Q: What does r²SCAN+rVV10//rev-vdW-DF2 give for the reaction Al(CH3)2(Cp)* → Al(CH3)2* + (Cp)* on Al-terminated NiAl(100) (remark: the same calculation in rev-vdW-DF2 missed its lab check; an adsorbate's ring lies on the surface, and has nearly left its metal; no saddle was found on the path)?
A: The energy of the highest point on the proposed path relative to the adsorbed reactant is 0.11 eV.